First-principles data

When CuGa2AlO5 (P3m1, No. 156) is calculated with rev-vdW-DF2, the volume is 10.7 Å³/atom. When Cs2GaInI6 (P4/mmm, No. 123) is calculated with MACE-MPA-0 (machine-learned potential), the shear modulus (Hill average) is 7.53 GPa, the Young's modulus (Hill average) is 19.25 GPa, the elastic constant C11 is 25.96 GPa, the elastic constant C12 is 9.59 GPa, the elastic constant C13 is 8.84 GPa and the elastic constant C33 is 23.89 GPa. When Zr3AlN (Cmcm, No. 63) ([001] axis strained uniaxially by +1.5%) is calculated with PBEsol, the volume is 17.2 Å³/atom. We ran HSE12s on Fe7Ni (Fm-3m, No. 225) (remark: not the ground state) and found that its theoretical band gap is 0.00 eV. When MgTaRuAu (F-43m, No. 216) is calculated with MACE-MPA-0 (machine-learned potential), the formation energy is -0.12 eV/atom. When Au9CuAg2 (Cmmm) (at 16 GPa) is calculated with PET-OMat-S (machine-learned potential), the volume is 15.8 Å³/atom. We ran PBEsol on Ti3WN6 (Cmc2_1, No. 36) (constrained to the Zr3WN6 lattice) and found that its mean electron effective mass is 1.15 m_e. When Ti3MoRu2 (P4/mmm, No. 123) is calculated with SevenNet-0 (machine-learned potential), the formation energy is -0.64 eV/atom. We ran r2SCAN on SnSb3 (R-3m, No. 166) and found that its lattice constant a is 8.616 Å, its lattice constant c is 11.45 Å, its density is 6.549 g/cm³ and its mean distance to the nearest neighbour is 2.902 Å. We ran PBEsol on WPdTe3Se (P3m1, No. 156) and found that its density of states within about 0.2 eV of the Fermi level is 0.439 states/eV per atom, its shear modulus (Hill average) is 17.17 GPa, its Young's modulus (Hill average) is 44.75 GPa, its elastic constant C11 is 102.4 GPa, its elastic constant C12 is 26.04 GPa and its elastic constant C13 is 32.47 GPa. When La5As4Bi (I4/mmm, No. 139) is calculated with SevenNet-0 (machine-learned potential), the elastic constant C44 is 16.63 GPa, the Poisson's ratio (Hill average) is 0.313, the longitudinal speed of sound in a polycrystal is 3.805 km/s, the transverse speed of sound in a polycrystal is 1.987 km/s and the elastic Debye temperature is 210.4 K. We ran r2SCAN on RaSnCl6 (R-3, No. 148) and found that its hole mass (harmonic mean over directions) is 1.994 m_e.